1. activated complex in the gas-phase protolytic reaction SnCl4 + CH3C(O)OH → Sn(CH3C(O)O)Cl3 + HCl, S = 0 pathway: ωB97X-D3(BJ) magnitude of the imaginary frequency 51 cm-1, total Hirshfeld charge on the first reactant's atoms 0.05 e
2. bixbyite O3Sc2, substitutional zirconium impurity at the scandium site neighboring a substitutional aluminum impurity at the scandium site, charge state -1, C1 symmetry: PBEsol at r2SCAN's lattice mean distance from Al to 3 O neighbours (for the defect's Al, 80-site cell, one k-point) 1.937 Å
3. the first transition state in the aqueous cleavage of the Si-O bond of Si(OH)3-OB(OH)3⁻ (a cluster model of borosilicate glass) by HO2⁻ (keeping its O-O bond), 3 further explicit waters, etchant at 1 mol/L, associative path; at this point: Si-O forms: ωB97M-V/SMD//B3LYP-D4 (remark: continuum solvation is poor at so high a charge) Si-O Wiberg bond order (bond to the leaving group) 0.72, intrinsic atomic orbital charge on the central Si 1.87 e, intrinsic atomic orbital charge on the leaving O -0.91 e, Si-O Wiberg bond order (forming bond) 0.23
4. unsupported (110) nanosheet comprising 8 cationic layers of t-HfO2 (P42/nmc), indexed with a = 3.6 Å, b = 3.6 Å, c = 5.2 Å, slab cell relaxed in plane, per-area values normalized to the as-cut area, no adsorbates: r2SCAN+rVV10 (remark: not checked against measurements) spacing between cation layers 7 and 8 (counted from the face with the higher vacuum level) 2.636 Å
5. diamond cubic Si, interstitial chlorine neighboring arsenic at a substitutional site, spin magnetic moments of 0 and 1 μB in charge states +2 and +1, respectively: HISS (remark: one charge is never the lowest (negative U); the pair isn't bound at some charges; such values missed their lab check) vertical emission energy if radiative (electron capture at charge +2) 0.39 eV, vertical photoionization energy (electron release from charge +1) 0.90 eV, vertical emission energy if radiative (hole capture at charge +1) 0.52 eV, vertical photoionization energy (hole release from charge +2) 1.04 eV
6. splitting of W(C6H6)2* into co-products W(C6H6)* and C6H6* on the (110) face of tungsten: harmonic transition-state theory on RPBE//rev-vdW-DF2 (remark: the path may rise further; only an estimate, as no saddle converged) log10 of the forward rate constant in s⁻¹ (200 °C) 3.9, log10 of the forward rate constant in s⁻¹ (300 °C) 5.2, log10 of the forward rate constant in s⁻¹ (400 °C) 6.2, log10 of the reaction probability per collision from the gas (300 °C) -10.3
7. bond-breaking step that turns adsorbed TiF3 into adsorbed TiF2 plus fluorine adatom on Si/Ti-terminated Ti5Si3(0001): rev-vdW-DF2 (remark: this method missed its lab check; the program warned about an electronic state) activation barrier from the adsorbed reactant 0.59 eV
8. Cl_Si at the coincidence-site interface between C54 TiSi2(001) and TiN(111) terminated by N, substituting on the most compressed Si site, one solute atom per 1.38 nm², matched at 7:19 surface cells, rotated by 4.2°, TiN strained by -3.1% and -3.6%, with a the shortest axis and c the longest: r2SCAN meta-GGA (remark: not checked against measurements; an idealized interface, with no sites tried inside the TiN; may depend strongly on the coverage; the solute relaxes over 1 Å off that site) segregation energy from a substitutional site in bulk TiSi2 (negative if bound) -0.09 eV
9. 3C-CSi, substitutional titanium impurity at the carbon site, charge state +1, 1 unpaired electron, off-center Ti, resembling a vacancy-interstitial pair: r2SCAN + T-matrix (remark: not checked against measurements; the defect's scattering is probably a little low; a charged defect's resonance can depend on the cell's size; leaves out scattering by the defect's spin or reorientation) lowest resonant phonon-scattering frequency (sharp or broad, from the scattering phase shifts) 4.9 THz
10. interstitial oxygen near the interface between amorphous HfO2 and the underlying amorphous Al2O3, located 5.8 Å from interface 1 within a-HfO2, at q = +2 bonded to 3 Hf + 1 O, at q = -2 bonded to 4 Hf, E_F at the amorphous HfO2 VBM, vs molecular O2: HISS (remark: one site in one model; not checked against measurements) formation energy (charge +2) -2.44 eV, formation energy (charge +1) -0.66 eV, formation energy (charge 0) 0.71 eV
11. thermal ALD of TiSi2 on Si-terminated C49-TiSi2(021) (axes a < c < b) from Ti(N(CH3)2)2Cl2, then SiH2Cl2, doses: 10 Pa for 2 s then 100 Pa for 10 s, with 5 s purges: a mean-field microkinetic model on RPBE//rev-vdW-DF2 (worse than guessing on published processes) (remark: this model missed its lab check; growth from the precursor alone may be false; the model has no sink for the precursor's carbon, so any that stays limits growth; some by-products' volatility is assumed; no growth of TiSi2; that may be false, as this functional puts deposition too far uphill) net Si growth per cycle (100 °C) 0.00 atoms/nm², net Ti growth per cycle (100 °C) 0.00 atoms/nm², net Si growth per cycle (200 °C) 0.00 atoms/nm², net Ti growth per cycle (200 °C) 0.00 atoms/nm², net Si growth per cycle (300 °C) 0.00 atoms/nm², net Ti growth per cycle (300 °C) 0.00 atoms/nm²
12. cubic Pd (#225), interstitial fluorine, HF/H2 atmosphere at 1 bar per gas, in the absence of compound formation: RPBE on rescaled r2SCAN geometries (remark: not checked against measurements; run without spin, though r2SCAN would give the crystal moments) log10 of the solubility in F atoms per host atom (100 °C) -58.4, log10 of the solubility in F atoms per host atom (400 °C) -34.3, log10 of the solubility in F atoms per host atom (800 °C) -23.0
13. β-Si3N4 (P63/m), Os on Si's site, charge -1, spin 1/2, about Cs symmetry, nucleus: Si with 4 N at 1.66 to 1.75 Å, 3.09 Å from the atom with the most spin, mean of 2 alike: HSE06 hybrid DFT net spin on the atom (in its Voronoi cell) 0.016 electrons, net s spin on the atom (in its PAW sphere) 0.004 electrons, net p spin on the atom (in its PAW sphere) 0.004 electrons, net d spin on the atom (in its PAW sphere) 0.005 electrons
14. N2H4 adsorbed on (CH3)3CN-precovered Mo(110) with 2.9 (CH3)3CN per nm², lateral cell area: 1.75 nm²: RPBE//rev-vdW-DF2 (remark: the same calculation in rev-vdW-DF2 missed its lab check on clean surfaces; the clean surface's cell may differ in width) change in adsorption energy from the clean surface (positive if weaker) 0.91 eV
15. hydroxylated α-Al2O3(0001) (15.3 bridging OH nm⁻²), reaction O-H* + O-W(NtBu)2(NMe2)* → (O)2W(NtBu)2* + HNMe2 (later ligand exchange; following O-H* + W(NtBu)2(NMe2)2 → O-W(NtBu)2(NMe2)* + HNMe2; the grafted W is bonded to one O and two OH of the surface), lateral cell size 1.37 nm²: rev-vdW-DF2//r2SCAN+rVV10 (remark: r2SCAN+rVV10 missed its lab check on barriers; other bonds change too; the path ends above the lowest product, and the step's own rise may be far lower) overall barrier (largest rise from any state to a later one, desorption included) 1.65 eV
16. AlH3(N(CH3)3) adsorbed on Al/Ir-terminated IrAl(110) precovered with 9.8 F per nm², lateral cell area: 1.02 nm²: rev-vdW-DF2 (remark: the surface itself rearranges; a bond is so stretched that an adsorbate may be little more than its pieces; the layer rearranges into a lower form than its reference; it may split as it lands; the layer has a lower arrangement that the search missed; the search may have missed a lower arrangement of the layer; may include a further rebuilding of the surface) shortest bond from adsorbate Al to surface Ir 2.52 Å, shortest bond from adsorbate Al to surface Al 2.75 Å, shortest bond from adsorbate H to surface Ir 1.64 Å, shortest bond from adsorbate H to surface Al 1.76 Å, Al-N bond length within the adsorbate 2.01 Å, longest C-N bond length within the adsorbate 1.50 Å